First-principles data

When an O atom (bonded to 2 In and 1 Ga; to 2 In and 2 Ga without the defect; 3.04 Å from the defect) at interstitial H (charge -1; as H on metal; nearest metals In at 1.9 Å, In at 2.3 Å, Ga at 3.2 Å, In at 3.2 Å and In at 3.3 Å) in a-InGaZnO$_4$ (low density, 5.53 g/cc) is calculated with HSE06 on r²SCAN geometries (remark: such values missed their lab check; a learned potential made the glass; usually not the lowest form at this charge), the ¹⁷O NMR quadrupolar coupling parameter C_Q is 4.34 MHz.
We ran LAK on r²SCAN geometries on an O atom (bonded to 1 In and 2 Zn at 1.89 to 1.98 Å) in amorphous In-Ga-Zn oxide (In:Ga:Zn = 1:2:1) (defect-free, quenched sample 2) (remark: such values missed their lab check; a learned potential made the glass) and found that its ¹⁷O NMR quadrupolar coupling parameter C_Q is 4.94 MHz.
We ran LAK on r²SCAN geometries on an O atom (bonded to 2 In, 1 Ga and 1 Zn; to 2 In and 1 Ga without the defect; 2.58 Å from the defect) at an O vacancy holding one H (charge +1; as H on metal; the missing O was bonded to 2 In, 1 Ga and 1 Zn; nearest metals Zn at 1.8 Å, In at 2.0 Å, In at 2.1 Å, Ga at 2.8 Å and Ga at 3.5 Å) in amorphous oxide with a metal composition of In:Ga:Zn = 3:1:2 (remark: such values missed their lab check; a learned potential made the glass) and found that its ¹⁷O NMR quadrupolar coupling parameter C_Q is 2.80 MHz.
When an O atom (bonded to 1 In, 1 Ga and 2 Zn; 3.96 Å from the defect) at interstitial H (charge -1; as a hydroxyl; nearest metals Zn at 2.4 Å, Zn at 2.4 Å, Ga at 3.1 Å, In at 3.4 Å and Ga at 3.4 Å) in amorphous In-Ga-Zn oxide (In:Ga:Zn = 1:1:4) is calculated with LAK on r²SCAN geometries (remark: such values missed their lab check; a learned potential made the glass; metals trap two of the electrons, and in HSE06 such forms are almost never as stable as charge +1; the sign means little, as η is near 1), the ¹⁷O NMR quadrupolar coupling parameter C_Q is -1.65 MHz.
We ran r2SCAN meta-GGA on an O atom (bonded to 2 In and 1 Ga; 3.20 Å from the defect) (the higher in coupling of 2 such) at an O vacancy (charge 0; the missing O was bonded to 2 In and 1 Ga; nearest metals In at 1.6 Å, In at 1.8 Å, Ga at 2.2 Å, Ga at 3.6 Å and Ga at 3.7 Å) in a-InGaO (In:Ga = 1:1) (remark: such values missed their lab check; a learned potential made the glass) and found that its ¹⁷O NMR quadrupolar coupling parameter C_Q is 6.20 MHz and its electric field gradient asymmetry parameter is 0.27.
We ran r²SCAN with semicore states on an O atom (bonded to 3 Ga at 1.88 to 1.94 Å) in amorphous Ga2O3 (defect-free, quenched sample 2) (remark: such values missed their lab check; a learned potential made the glass) and found that its ¹⁷O NMR quadrupolar coupling parameter C_Q is 5.48 MHz.
When an O atom (bonded to 1 In, 2 Ga and 1 Zn; 3.24 Å from the defect) at an O vacancy holding one H (charge +1; as H on metal; the missing O was bonded to 3 In; nearest metals In at 2.0 Å, In at 2.2 Å, In at 2.2 Å, Ga at 3.0 Å and Zn at 3.1 Å) in amorphous In-Ga-Zn oxide (In:Ga:Zn = 4:2:3) is calculated with HSE06 on r²SCAN geometries (remark: such values missed their lab check; a learned potential made the glass), the ¹⁷O NMR quadrupolar coupling parameter C_Q is -1.79 MHz.
We ran r2SCAN meta-GGA on an O atom (bonded to 1 In and 2 Ga; 3.84 Å from the defect) at interstitial H (charge +1; as a hydroxyl; nearest metals Ga at 2.4 Å, In at 2.4 Å, Zn at 2.5 Å, Ga at 2.6 Å and Ga at 2.9 Å) in amorphous oxide with a metal composition of In:Ga:Zn = 2:3:1 (remark: such values missed their lab check; a learned potential made the glass) and found that its ¹⁷O NMR quadrupolar coupling parameter C_Q is 4.18 MHz and its electric field gradient asymmetry parameter is 0.66.